formula, system, theory, remark, shortest bond from adsorbate N to surface Si [Å], C-N bond length within the adsorbate [Å], N-Si bond length within the adsorbate [Å], longest Si-H bond length within the adsorbate [Å]
SiH3N(CH3)2 adsorbed on Ni/Si-terminated NiSi(111) precovered with 1.9 (Cp) per nm², 1.54 nm² cell, rev-vdW-DF2, an adsorbed state may be short-lived, 2.06, 1.50, 1.84, 1.50